DFT-PBEsol gives NaInS2 (P-3m1, No. 164) a conduction-band effective mass of 0.19 m_e.
r2SCAN+D3(BJ)-ATM predicts that Ag2AlGaS4 (I-4, No. 82) has a conduction-band effective mass of 0.22 m_e.
DFT-PBEsol predicts that CsMgAuSe2 (P2/c, No. 13) (remark: doubtful: it relaxed to a cell whose proportions differ from the given one's by over 8%) has a conduction-band effective mass of 0.37 m_e.
DFT-PBEsol predicts that Na2SnGeI6 (R3, No. 146) (remark: doubtful) has a conduction-band effective mass of 0.43 m_e.
DFT-PBEsol predicts that LiTaPtZn (F-43m, No. 216) has a conduction-band effective mass of 0.33 m_e.
DFT (r2SCAN) gives MgCu2InGaS5 (Cm, No. 8) a conduction-band effective mass of 0.17 m_e.
DFT (LDA) predicts that CdGaAsS (R3m, No. 160) has a conduction-band effective mass of 0.04 m_e.
DFT-PBEsol gives KRhTe2 (P-3m1, No. 164) a conduction-band effective mass of 0.24 m_e.
DFT-PBEsol gives AgCuGa2S2Te2 (C2, No. 5) a conduction-band effective mass of 0.06 m_e.
DFT (r2SCAN) gives B3PAsSb (Imm2, No. 44) a conduction-band effective mass of 0.33 m_e.
r2SCAN+rVV10 gives Hg3S2Se (C2/c, No. 15) a conduction-band effective mass of 0.29 m_e.
DFT (LDA) predicts that Ba2CaSnTe4 (P2/m, No. 10) (remark: doubtful) has a conduction-band effective mass of 0.37 m_e.
DFT-PBEsol predicts that GeSSe (Cc) has a conduction-band effective mass of 0.71 m_e.
LDA+SOC gives NaLi2P (R3m) a conduction-band effective mass of 0.17 m_e.
r2SCAN+SOC gives Ba3SnS4 (Pmm2, No. 25) a conduction-band effective mass of 0.40 m_e.
DFT-PBEsol gives CsAuO2 (C2/m, No. 12) (remark: doubtful: two programs disagree under PBEsol) a conduction-band effective mass of 0.96 m_e.